Calculated properties

Within r2SCAN, IrY₃ (Pnma) is found to have a ΔHf of -0.60 eV/atom.